Formula; Space group; System; Method; Result
Bi3O4I; #123; -; CAM-B3LYP; calculated band gap 4.74 eV
AgKC2; #123; -; LDA; formation energy 0.56 eV/atom
rocksalt tantalum monocarbide; -; (110) biaxial strain, ε = +0.8%; HSE03+SOC; calculated band gap 0.00 eV
Ni4CaS2O6; #164; -; PBEsol; "mean distance to the nearest neighbour 1.992 Å; lattice constant a 5.760 Å; lattice constant c 5.496 Å; mean distance from O to its 3 nearest neighbours 1.912 Å"
CoMnBaP2; #119; -; rev-vdW-DF2; density of states within about 0.4 eV of the Fermi level 0.632 states/eV per atom
Y2Ni2Te; P-6m2; -; v2-sregTM; density of states within about 0.2 eV of the Fermi level 1.172 states/eV per atom
Mo3Ge2Si4; #21; in the Ta3Ge2Si4 lattice; HSE06; calculated band gap 0.42 eV
NbRhPtCu; I-4m2; -; r2SCAN; "lattice constant a 3.935 Å; lattice constant c 7.479 Å; density 13.04 g/cm³; mean distance to the nearest neighbour 2.714 Å"